Computed values

formula; symmetry; functional; calculated direct gap Eg,dir with spin-orbit coupling included [eV]
MgTl₂SiS₄; I4̄2m, No. 121; r2SCAN; 1.07